Calculated properties

We ran r2SCAN meta-GGA on Zr5CAs3 (space group P6_3/mcm, hexagonal) and found that its electrons per atom (filled shells, As 4p) is 3.7 and its band centre from the Fermi level (filled shells, As 4p) is -4.29 eV.
When the hafnium zirconium nitride Hf3ZrN4 (space group P6_3/mmc, hexagonal) is calculated with r2SCAN meta-GGA, the electrons per atom (filled shells, Hf 5d) is 2.4, the band centre from the Fermi level (filled shells, Hf 5d) is -4.98 eV, the electrons per atom (filled shells, Zr 4d) is 2.6, the band centre from the Fermi level (filled shells, Zr 4d) is -3.74 eV, the electrons per atom (filled shells, N 2p) is 4.1 and the band centre from the Fermi level (filled shells, N 2p) is -5.78 eV.
When the thallium yttrium molybdenum oxide TlYMo2O8 (space group P-3m1, trigonal) is calculated with r2SCAN meta-GGA, the electrons per atom (filled shells, Tl 6s) is 1.9, the band centre from the valence band top (filled shells, Tl 6s) is -1.88 eV, the electrons per atom (filled shells, Tl 6p) is 0.4, the band centre from the valence band top (filled shells, Tl 6p) is -2.39 eV, the electrons per atom (filled shells, Y 4d) is 1.1 and the band centre from the valence band top (filled shells, Y 4d) is -2.73 eV.
When Ca3PtSb2 (space group Pnma) is calculated with r²SCAN+rVV10, the electrons per atom (filled shells, Pt 5d) is 9.4, the band centre from the valence band top (filled shells, Pt 5d) is -3.25 eV, the electrons per atom (filled shells, Sb 5s) is 1.7, the band centre from the valence band top (filled shells, Sb 5s) is -9.58 eV, the electrons per atom (filled shells, Sb 5p) is 4.6 and the band centre from the valence band top (filled shells, Sb 5p) is -2.54 eV.